| Crystal | Method | Remark | Result |
|---|---|---|---|
| vertical PtSSe/MoS2 heterostructure of monolayers | r²SCAN+rVV10 with HSE06 band edges | - | conduction band discontinuity ΔE_c (positive if higher in PtSSe) 0.247 eV |
| vertical TeO2/ZrNI heterostructure of monolayers | r²SCAN+rVV10 with HSE06 band edges | - | conduction band discontinuity ΔE_c (positive if higher in TeO2) 1.238 eV |
| vertical PtS2/ZrSeS heterostructure of monolayers | r²SCAN+rVV10 with HSE06 band edges | - | conduction band discontinuity ΔE_c (positive if higher in PtS2) 0.590 eV |
| MoSi2N4 on PtTeS | r²SCAN+rVV10 with HSE06 band edges | - | conduction band discontinuity ΔE_c (positive if higher in MoSi2N4) 1.652 eV |
| vertical PtSe2/In2Se3-tet heterostructure of monolayers | r²SCAN+rVV10 with HSE06 band edges | - | conduction band discontinuity ΔE_c (positive if higher in PtSe2) -0.104 eV |
| WSSe on GaTe | r²SCAN+rVV10 with HSE06 band edges | - | conduction band discontinuity ΔE_c (positive if higher in WSSe) 0.202 eV |
| GaSe on GeSe | r²SCAN+rVV10 with HSE06 band edges | - | conduction band discontinuity ΔE_c (positive if higher in GaSe) -0.204 eV |
| vertical MoSSe/HfSe2 heterostructure of monolayers | r²SCAN+rVV10 with HSE06 band edges | - | conduction band discontinuity ΔE_c (positive if higher in MoSSe) 1.075 eV |
| vertical ZrNI/MoSe2 heterostructure of monolayers | r²SCAN+rVV10 with HSE06 band edges | - | conduction band discontinuity ΔE_c (positive if higher in ZrNI) -0.402 eV |
| vertical PtTeSe/MoSTe heterostructure of monolayers | r²SCAN+rVV10 with HSE06 band edges | unreliable, as it has next to no gap | conduction band discontinuity ΔE_c (positive if higher in PtTeSe) -1.028 eV |
| HfSe3 on PtTe2 | r²SCAN+rVV10 with HSE06 band edges | unreliable, as it has next to no gap | conduction band discontinuity ΔE_c (positive if higher in HfSe3) -0.511 eV |
| vertical PdS2/MoSTe heterostructure of monolayers | r²SCAN+rVV10 with HSE06 band edges | - | conduction band discontinuity ΔE_c (positive if higher in PdS2) -0.677 eV |